At the DFT-r2SCAN level, a suspended (100)-oriented film, 1.94 nm in thickness, of iridium monosilicide in Pnma, #62 (21 atomic layers, both faces Si-terminated and cut 1.00 Å above the next Ir layer) (remark: this method missed its lab check on elements' work functions) shows a Φ of 5.00 eV.